Calculated properties

At the r²SCAN level, orthorhombic Ba2ScTaO6 [Pmm2, #25] (remark: doubtful) shows a hole conductivity effective mass (directional harmonic mean) of 1.712 mₑ.
According to MS2, trigonal TiSn2SiO8 [P3m1, #156] (at 4 GPa) has a hole conductivity effective mass (directional harmonic mean) of 3.175 mₑ.
At the GGA-PBEsol level, monoclinic MgGeO3 [C2/m, #12] (-1% biaxial strain in the (001) plane) (remark: doubtful) shows a hole conductivity effective mass (directional harmonic mean) of 2.815 mₑ.
According to PBE+D3(BJ), orthorhombic SbSeI [Pnma, #62] (remark: doubtful) has a hole conductivity effective mass (directional harmonic mean) of 0.658 mₑ.